| compound | space group | case | theory | remark | result |
|---|---|---|---|---|---|
| anatase titanium dioxide | I41/amd, no. 141 | +1% [001] uniaxial strain | GFN1-xTB (tight binding) | - | E(ε) − E(0) 0.235 meV per atom; uniaxial stress σ (positive in tension) 0.762 GPa |
| tetragonal Y3Al2 | P42/mnm, no. 136 | +2.4% strain along [001], no Poisson relaxation | DFT-LDA | - | DOS within ~0.4 eV of EF 1.170 states/eV per atom; E(ε) − E(0) 4.235 meV per atom; uniaxial stress σ (positive in tension) 2.282 GPa |
| tetragonal Ba2TiPbO6 | P4/mmm, no. 123 | - | GGA-PBEsol | - | a-axis lattice constant 4.149 Å; c lattice constant 8.248 Å; mass density 7.319 g/cm³; mean nearest-neighbor separation 2.180 Å |
| orthorhombic Na2TaNbO6 | Pmm2, no. 25 | at p = 9 GPa | r²SCAN | - | calculated Eg (direct) 2.678 eV |
| Rh2CoPtAl4 | Cmmm | - | r2SCAN+rVV10 | doubtful: it includes the strain energy of another functional's geometry | heat of formation -0.98 eV atom⁻¹ |
| tetragonal Co4FePt3 | I4/mmm, no. 139 | (001) biaxial strain, ε = +3% | AM05 | - | calculated band gap Eg 0.00 eV |
| matlockite-type BaFI | P4/nmm, no. 129 | -1.5% [110] uniaxial strain | GGA-PBE | - | mean transverse strain ε_trans 1.449 % |
| orthorhombic ordered CuIn0.5Al1.5 | Fmm2, no. 42 | - | MACE-MPA-0 (machine-learned potential) | - | volume 16.2 Å^3/atom |